First-principles data

Within GGA-PBEsol, a (110)-oriented surface of Ru-Ni-Cu compound Ru2NiCu in P4/mmm, #123 (3.6 Å thick layer) (remark: doubtful) is found to have a mean density of states in a window of roughly ±0.2 eV centred on EF of 1.527 states/eV per atom.
Within optB88-vdW, a (010)-oriented surface of Ti-Ta-Al compound Ti2TaAl3 in Cmmm, #65 (11.9 Å thick layer) is found to have a mean density of states in a window of roughly ±0.2 eV centred on EF of 0.750 states/eV per atom.
The (001) surface of Ag4Zn2Ga5 in C2/m (6.3 Å film) was studied in GGA-PBEsol (remark: doubtful), where its mean density of states in a window of roughly ±0.2 eV centred on EF equals 0.416 states/eV per atom.
Within r²SCAN, a (110)-oriented surface of zirconium in Fm-3m, #225 (4.7 Å thick layer) is found to have a mean density of states in a window of roughly ±0.2 eV centred on EF of 1.153 states/eV per atom.